pristine (100) surface of TiN, reaction RuCpEt(CO)2 → Ru(C5H5)Et(CO)* + CO* (RuCpEt(CO)2 = dicarbonyl(cyclopentadienyl)(ethyl)ruthenium), 1.16 nm² supercell | rev-vdW-DF2//r2SCAN+rVV10 (remark: not checked against measurements) | reaction energy (from the separated reactants to the adsorbed products, with the surface annealed) -0.76 eV
a-HfO2 with a surface OH coverage of 6.7 per nm², reaction [C2H5S2]* + HfCl4 → Cl* + [C2H5S2]HfCl3 at a full inhibitor layer of 1,2-ethanedithiol (bound by ethanedithiol + OH* → C2H5S2* + H2O; 3.3 per nm²), 1.19 nm² supercell | r2SCAN+rVV10 (remark: not checked against measurements; one patch of a glass that a learned potential made) | reaction energy (from the separated reactants to the adsorbed products) -1.21 eV
bare Ru(0001), reaction TaCl5 → TaCl4* + Cl* at a full inhibitor layer of butanethiol (bound by BuSH → C4H9S* + ½ H2; 5.7 per nm²), 1.57 nm² cell | r2SCAN+rVV10 (remark: not checked against measurements; the inhibitors move aside, over an unknown barrier) | reaction energy (from the separated reactants to the adsorbed products) 0.83 eV
amorphous SiO2 with 4.1 OH per nm², carrying the product of O-H* + Mo(MeCp)(CO)2(NO) → O-Mo(CO)2(NO)* + MeCpH, reaction Mo(CO)2(NO)* + H2 → Mo(CO)(NO)(H2)* + CO, 1.45 nm² supercell | r2SCAN+rVV10 (remark: not checked against measurements; one patch of a glass that a learned potential made; the slab has a lower form) | reaction energy (from the separated reactants to the adsorbed products) 1.13 eV | reaction energy (from the separated reactants to the separated products) 1.46 eV | desorption energy of the gaseous product 0.33 eV
W (110), bare, reaction [C6H5N]H* + Ta(NtBu)(NMe2)3 → [C6H5N]Ta(NtBu)(NMe2)2* + HNMe2 (Ta(NtBu)(NMe2)3 = (tert-butylimido)tris(dimethylamido)tantalum) at a full inhibitor layer of aniline (bound by aniline → C6H6N* + ½ H2; 2.7 per nm²), less one molecule per cell,, 1.48 nm² supercell | rev-vdW-DF2//r2SCAN+rVV10 (remark: not checked against measurements) | reaction energy (from the separated reactants to the adsorbed products) -0.98 eV | reaction energy (from the separated reactants to the separated products) -0.74 eV